Simulation summary

Calculations on Cs2Pt2NiSe4 (Fmmm) with DFT-r2SCAN yield a computed E_g (direct) of 1.028 eV.
With DFT-HSE06, we obtain for the (11-20) surface of La2LuScO6 (P-6m2) (3.8 Å film) a computed E_g (direct) of 4.407 eV.
Calculations on the (010) facet of GaBiO4 (Cmmm, No. 65) (10.1-Å-thick slab) with PBEsol+D3(BJ) yield a computed E_g (direct) of 0.173 eV.
With mBEEF, we obtain for the (100) facet of Sr3AsSb (Pmmn, No. 59) (7.1-Å-thick slab) a computed E_g (direct) of 0.523 eV.
Calculations on the (0001) facet of yttrium(III) fluoride (P-3c1, No. 165) (10.4-Å-thick slab) with DFT-HSE06 yield a computed E_g (direct) of 9.281 eV.
Calculations on the (100) facet of Cs2HgClBr3 (Immm, No. 71) (13.6-Å-thick slab) with HISS+SOC yield a computed E_g (direct) of 3.118 eV.
With DFT-HSE06, we obtain for the (010) facet of In4HgSe3 (Pmn21, No. 31) (8.0-Å-thick slab) a computed E_g (direct) of 0.834 eV.
With DFT-PBEsol, we obtain for the (010) surface of SrAg2Te2 (C2/c) (8.8 Å film) a computed E_g (direct) of 1.325 eV.
With DFT (LDA), we obtain for the (100) facet of K2PdS2 (Immm, No. 71) (7.2-Å-thick slab) a computed E_g (direct) of 0.683 eV.
With rVV10, we obtain for uranyl metaborate (C2, No. 5) a computed E_g (direct) of 2.369 eV.
Calculations on the (110) facet of NaCl-type barium polonide (5.0-Å-thick slab) with DFT-HSE06 yield a computed E_g (direct) of 2.689 eV.
With TM, we obtain for ordered Mg0.2Cd0.2Zn0.6Te (Imm2, No. 44) a computed E_g (direct) of 1.441 eV.
With GW (G0W0@r²SCAN), we obtain for Ca2SnTe3 (P-3m1, No. 164) a computed E_g (direct) of 1.902 eV.
With DFT-HSE06, we obtain for a (010) film of HCdOF (about 11 Å thick (on the ordered crystal's own axes), with Br for the outermost F) a computed E_g (direct) of 2.467 eV.
Calculations on the (010) facet of ordered Ga0.4Al0.6As0.2Sb0.8 (Cm, No. 8) (4.3-Å-thick slab) with DFT-HSE06 yield a computed E_g (direct) of 2.054 eV.
With BLYP, we obtain for ordered Mg0.4Zn0.6S0.8Se0.2 (Imm2, No. 44) a computed E_g (direct) of 2.417 eV.